| Compound | Symmetry | System | Functional | Remark | Highest-frequency Γ mode without LO–TO splitting [cm-1] |
|---|---|---|---|---|---|
| SbSc4Te4 | #12 | -2% [001] uniaxial strain | GGA-PBEsol | without LO-TO splitting | 236 |
| Ag2PbSnCl6 | R3 | - | PET-MAD-S 1.6 (machine-learned potential) | without LO-TO splitting | 233 |
| FeHfNiSi2 | #119 | - | GGA-PBEsol | without LO-TO splitting | 529 |
| stannite-type Cu2GeSe4Zn | - | -1% isotropic strain within the (001) plane | GGA-PBEsol | without LO-TO splitting | 264 |
| Ca2CuF2O2 | #139 | - | SevenNet-l3i5 (machine-learned potential) | without LO-TO splitting | 633 |
| Hg5SeTe4 | #44 | - | Stillinger-Weber (force field) | without LO-TO splitting | 202 |
| B3Ga4Sb7 | #160 | - | PET-OMAD-S (machine-learned potential) | without LO-TO splitting | 541 |
| Cs2Se4TlV | #121 | -2.25% [110] uniaxial strain | MACE-MPA-0+D3(BJ) (machine-learned potential) | without LO-TO splitting | 362 |
| BaHO2V | #123 | - | r²SCAN | without LO-TO splitting | 990 |
| MoRhV2 | #225 | - | SG4 | without LO-TO splitting | 238 |
| Ge2LaPtSn | #107 | - | rev-vdW-DF2 | without LO-TO splitting | 218 |
| Ga2MgSrZn | #119 | - | HISS | without LO-TO splitting | 241 |